Calculated properties

tetragonal SnRuSbO6 (space group P42nm, No. 102), at T = 600 K by r²SCAN → median free path (heat carriers) 41 nm, median speed (heat carriers) 3.6 km/s, median lifetime (heat carriers) 9.7 ps
NiInF6 (space group P-1), at 600 K by r²SCAN+U → median free path (heat carriers) 11 nm, median speed (heat carriers) 2.9 km/s, median lifetime (heat carriers) 3.5 ps
monoclinic MnB2O4 (space group C2/c, No. 15), at T = 300 K by r²SCAN+U → median free path (heat carriers) 16 nm, median speed (heat carriers) 4.0 km/s, median lifetime (heat carriers) 4.0 ps
orthorhombic ZnVO3 (zinc vanadium oxide) (space group Pnma, No. 62), at T = 300 K by r²SCAN+U → median free path (heat carriers) 15 nm, median speed (heat carriers) 3.4 km/s, median lifetime (heat carriers) 4.4 ps
tetragonal FeSnSbO6 (space group P42nm, No. 102), at T = 300 K by r²SCAN+U → median free path (heat carriers) 86 nm, median speed (heat carriers) 3.7 km/s, median lifetime (heat carriers) 18 ps
monoclinic BiBO3 (space group P21/c, No. 14), at T = 600 K by r²SCAN → median free path (heat carriers) 4.3 nm, median speed (heat carriers) 1.9 km/s, median lifetime (heat carriers) 2.4 ps
α-Sm2S3, at T = 300 K by r²SCAN → median free path (heat carriers) 25 nm, median speed (heat carriers) 2.4 km/s, median lifetime (heat carriers) 9.7 ps
orthorhombic SrGeOSe2 (space group P212121, No. 19), at T = 600 K by r²SCAN → median free path (heat carriers) 4.5 nm, median speed (heat carriers) 1.6 km/s, median lifetime (heat carriers) 3.3 ps
beta-Li3PO4, at T = 300 K by r²SCAN → median free path (heat carriers) 56 nm, median speed (heat carriers) 4.0 km/s, median lifetime (heat carriers) 13 ps
orthorhombic CaZrO3, at T = 300 K by r²SCAN → median free path (heat carriers) 21 nm, median speed (heat carriers) 3.7 km/s, median lifetime (heat carriers) 5.4 ps
BaSi6N8 (space group Imm2), at 600 K by r²SCAN → median free path (heat carriers) 13 nm, median speed (heat carriers) 3.9 km/s, median lifetime (heat carriers) 3.2 ps
tetragonal Nb-Au compound Nb3Au2 (space group I4/mmm, No. 139), at T = 300 K by r²SCAN → median free path (heat carriers) 24 nm, median speed (heat carriers) 1.8 km/s, median lifetime (heat carriers) 13 ps